[r²SCAN+rVV10] AlN(0001) with 0.75 ML NH2 + 0.25 ML NH3 on the surface Al atoms, reaction NH2* + BuPO3H2 → O2P(OH)Bu* + NH3 (BuPO3H2 = butylphosphonic acid), 1.00 nm² supercell (remark: the polar slab has an unscreened field): net Bader charge of the reacting Al atom at the TS = 2.52 e, net Bader charge of the reacting N atom at the TS = -1.25 e, net Bader charge of the reacting O atom at the TS = -1.62 e, net Bader charge of the reacting H atom at the TS = 0.40 e
[r²SCAN+rVV10] a-Al2O3 with an OH site density of 7.2 sites/nm², reaction pyrrole → NC4H4* + H* (by N-H scission), 1.11 nm² supercell (remark: one patch of a glass that a learned potential made; the slab has a lower form): net Bader charge of the reacting Al atom at the TS = 2.60 e, net Bader charge of the reacting O atom at the TS = -1.32 e, net Bader charge of the reacting N atom at the TS = -1.34 e, net Bader charge of the reacting H atom at the TS = 0.63 e
[r²SCAN+rVV10] 5-fold site of α-AlF3(01-12), ligand transfer F* + SiHCl(CH3)2 → Cl* + SiHF(CH3)2, which hands Cl to a top Al atom (originally bonded to 5 F), 1.92 nm² surface cell: Bader charge of the reacting Al at the TS = 2.64 e, Bader charge of the reacting F at the TS = -0.91 e, Bader charge of the reacting Si at the TS = 2.90 e, Bader charge of the reacting Cl at the TS = -0.75 e
[r²SCAN+rVV10] hydroxylated (101) surface of α-cristobalite SiO2, 4.9 OH nm⁻², all single silanols, reaction O-AlMe(OiPr)* + H → O-Al(OiPr)* + CH4 (ligand's removal by a hydrogen atom; following O-H* + AlMe2(OiPr) → O-AlMe(OiPr)* + CH4; the grafted Al is bonded to one O and one OH of the surface), 1.63 nm² surface cell: net Bader charge of the reacting Al atom at the saddle point = 2.37 e, net Bader charge of the reacting C atom at the saddle point = -0.59 e, net Bader charge of the reacting H atom at the saddle point = -0.14 e